compound; symmetry; method; V/N [Å³/atom]
Cd2Sn3O8; C2/m; r2SCAN meta-GGA; 13.6
Rb4Cu2HgO4; P21/c, #14; r2SCAN+U; 23.6
LuSc2TcC4; Immm, #71; r2SCAN meta-GGA; 12.1
NH4In8(PH4)I10; Pm, #6; r2SCAN+rVV10; 27.8
TlCu3In6GeTe13; R3, #146; r2SCAN+rVV10; 32.9
211 MAX phase V2AlC; -; r2SCAN meta-GGA; 11.8
Na2HgSiO4; I-42m; r2SCAN meta-GGA; 13.8
NaInSn3Ge2; C2, #5; r2SCAN meta-GGA; 29.5
Y4Sn2Se5; Immm, #71; r2SCAN meta-GGA; 27.1
Rb4ZnP2; R-3m, #166; HSE06 hybrid DFT; 38.9
InSb3S6; Cmc21; HSE06+D3; 24.3
CaAl; Cmcm, #63; r2SCAN+rVV10; 27.1